DFT results

| Formula | Method | Remark | Thermochemical threshold energy at 0 K [eV] |
|---|---|---|---|
| gas-phase dissociative electron attachment e⁻ + GeH3(NHMe) → GeH2(NHMe)⁻ + H | ωB97M-V//ωB97X-D3(BJ) | not checked against measurements | 1.89 |
| the gas-phase dissociative ionization e⁻ + FeOBr → FeBr⁺ + O + 2 e⁻ | PBE0-D3(BJ)//ωB97X-D3(BJ) | not checked against measurements | 12.29 |
| reaction SnCl(OH)3(g) + e⁻ → Sn(OH)3⁺(g) + Cl(g) + 2e⁻ | PBE0-D3(BJ)//ωB97X-D3(BJ) | not checked against measurements | 11.74 |
| reaction CFBr2I(g) + e⁻ → CBr2I⁺(g) + F(g) + 2e⁻ | PBE0-D3(BJ)//ωB97X-D3(BJ) | - | 11.91 |